## LaH2I (space group P-3m1), sheet, 1 layer
N12-SX results
mean electron effective mass: 0.98 electron masses

## KCN6O2 (space group P-1, #2)
PBEsol results
remark: doubtful
mean electron effective mass: 2.67 electron masses

## GaInSe2 (space group Pmm2, #25)
HISS results
mean electron effective mass: 0.15 electron masses

## Sn3S5Se (space group P31m, #157)
HISS results
mean electron effective mass: 0.43 electron masses

## Mo3W2S9Se (space group Cm, #8), 2D form, thickness 1 layer
LDA results
mean electron effective mass: 0.41 electron masses

## K2TeBr4 (space group I4/mmm, #139)
AM05 results
mean electron effective mass: 0.63 electron masses

## In2MgPo4 (space group I-42m, #121)
r2SCAN+D3(BJ)-ATM results
mean electron effective mass: 0.05 electron masses

## LiK7O4 (space group P-43m, #215)
PBEsol results
mean electron effective mass: 0.41 electron masses

## Pt2HfS2Se4 (space group C2/m, #12), 2D form, thickness 1 layer
rVV10 results
mean electron effective mass: 0.86 electron masses

## Hf2ZrSnS8 (space group Pm)
TM results
mean electron effective mass: 0.44 electron masses

## PbGeI4 (space group C2/m, #12)
rVV10 results
mean electron effective mass: 0.31 electron masses

## CdPbI4 (space group C2/m, #12)
rVV10 results
mean electron effective mass: 0.37 electron masses

## Zr2HfY4O12 (space group P-1, #2)
r2SCAN+rVV10 results
remark: doubtful
mean electron effective mass: 1.91 electron masses

## HgZn2SSe2 (space group Imm2)
HISS results
mean electron effective mass: 0.13 electron masses

## Li4CaAs2 (space group C2/m, #12)
PBEsol results
remark: doubtful
mean electron effective mass: 0.38 electron masses

## BiSbSeTe2 (space group Cm, #8), 2D form, thickness 1 layer
HSE06+D3(BJ) results
mean electron effective mass: 0.11 electron masses

## HgMg3Te3Se (space group R3m, #160)
r2SCAN results
mean electron effective mass: 0.16 electron masses

## InBN2 (space group I-42d, #122)
PBEsol results
mean electron effective mass: 0.33 electron masses

## Ga2TeS (space group C2/m, #12), 2D form, thickness 1 layer
rVV10 results
mean electron effective mass: 0.18 electron masses

## LiCsTeBr6 (space group P312, #149)
mBEEF results
mean electron effective mass: 1.72 electron masses

## Cd4SeSTe2 (space group I-4)
LDA results
mean electron effective mass: 0.04 electron masses

## AgLaSrTe3 (space group P21/m, #11)
r2SCAN results
mean electron effective mass: 0.44 electron masses

## CdBeSi2P4 (space group I-4, #82)
PBEsol results
mean electron effective mass: 0.34 electron masses

## Zn4CdS5 (space group Imm2, #44)
PBEsol results
mean electron effective mass: 0.16 electron masses